Computed values

O (No. 15) by rVV10 → smallest separation between any oxygen atom and another atom 1.227 Å